DFT results

At the PBEsol level, ordered Cu₂Sn₀.₅Ge₀.₅S₃ (Cm) shows a V/N of 18.7 Å³/atom. According to PBEsol, AuLaBa₂ (P4/mmm) (remark: without LO-TO splitting) has a highest-frequency Γ mode without LO–TO splitting of 90 cm^-1.